Simulation summary

Within r2SCAN, AgBiTi2O6 (space group R3) is found to have a formation energy from the elements of -2.31 eV atom⁻¹.
Within r2SCAN, CsPt3PbBi2 (space group R-3m) is found to have a formation energy from the elements of -0.13 eV atom⁻¹.
Within r2SCAN, PdAg4AlO2 (space group P-3m1) is found to have a formation energy from the elements of -1.09 eV atom⁻¹.
MgPt2Ga (space group Fm-3m) was studied in r2SCAN, where its formation energy from the elements equals -0.75 eV atom⁻¹.
Within r2SCAN, Li2SrZrF8 (space group I-4) is found to have a formation energy from the elements of -3.83 eV atom⁻¹.
K2AgAuH6 (space group I4/mmm) was studied in HSE06, where its formation energy from the elements equals -0.12 eV atom⁻¹.
Sc3Ir3SnP2 (space group P-62m) was studied in r2SCAN, where its formation energy from the elements equals -1.16 eV atom⁻¹.
Within r2SCAN, Ru3Be (space group P4/mmm) is found to have a formation energy from the elements of -0.07 eV atom⁻¹.